unsupported 6-cation-layer ZrO2 (101) slab cleaved from the tetragonal P42/nmc phase, Al/F codoped, 1 Al for Zr and 1 F for O per 45 Å² cell, first cation layer, clean, hkl relative to a 3.6 Å × 3.6 Å × 5.2 Å cell by LDA on r2SCAN+rVV10 geometries (remark: the same calculation in r2SCAN+rVV10 missed its lab check) => E(Al in the given layer) − E(Al at the film center) -0.962 eV per Al